Q: What does SevenNet-0 (machine-learned potential) give for Ta substituting for V in V2Pd9Al (P4/mmm) (1 in 8)?
A: The substitutional energy is -1.37 eV.

Q: What does rVV10 give for trigonal Nb<sub>3</sub>TeCl<sub>7</sub> (P-3m1)?
A: The atomic volume is 24.0 Å³/atom.

Q: What does r²SCAN give for the neutral Ti vacancy (V<sub>Ti</sub>) (15-fold site) in rhombohedral Ti<sub>6</sub>Ni<sub>7</sub> (R-3m) (52-atom host supercell)?
A: The near-Fermi-level density of states (DOS, window half-width ≈ 0.4 eV) is 1.028 states/eV per atom.

Task: estimate the vdW-DF-C09 result for Ti5Co3Al2 (P4/mmm).
Answer: total magnetic moment per atom 0.16 Bohr magnetons per atom

Task: estimate the HSE06 result for the (010) facet of orthorhombic Na<sub>4</sub>TlI<sub>5</sub> (Immm) (t<sub>film</sub> = 6.6 Å).
Answer: calculated direct gap E<sub>g</sub>,dir 4.563 eV

Task: estimate the r²SCAN+SOC result for Zn substituting for In (Zn<sub>In</sub>) (16-fold site) in rhombohedral Cu<sub>7</sub>In<sub>6</sub> (R-3m) (sublattice concentration 1/24).
Answer: near-Fermi-level density of states (DOS, window half-width ≈ 0.4 eV) 0.320 states/eV per atom

Task: estimate the LDA result for monoclinic Ga<sub>4</sub>AlAs<sub>5</sub> (Cm).
Answer: electron effective mass m* 0.04 m₀

Task: estimate the HSE06+D3(BJ) result for Sn substituting for In (Sn<sub>In</sub>) in rhombohedral InGeTe (R-3m) (sublattice concentration 1/8).
Answer: substitutional energy 1.08 eV

Task: estimate the vdW-DF2 result for the neutral Ir vacancy (V<sub>Ir</sub>) in rhombohedral RuIr<sub>3</sub>O<sub>8</sub> (R-3) (supercell size: 24 atoms, reference: pure elements) (remark: doubtful: it includes the strain energy of another functional's geometry).
Answer: E<sub>form</sub> 3.25 eV

Q: What does r²SCAN give for the (001) surface of Mg4Y3Cu2 (C2/m) (7.6 Å film) (remark: doubtful)?
A: The near-Fermi-level density of states (DOS, window half-width ≈ 0.2 eV) is 0.698 states/eV per atom.

Task: estimate the r²SCAN result for monoclinic AlInO<sub>3</sub> (C2/m).
Answer: formation enthalpy -2.59 eV per atom

Task: estimate the r²SCAN result for the neutral Ba vacancy (V<sub>Ba</sub>) in tetragonal Ba<sub>2</sub>Au<sub>3</sub>Sn<sub>4</sub>As (P-4m2) (30-atom host supercell).
Answer: mean outward displacement of first-shell atoms from the defect site -0.021 Å and displacement d<sub>max</sub> of the most displaced host atom 0.105 Å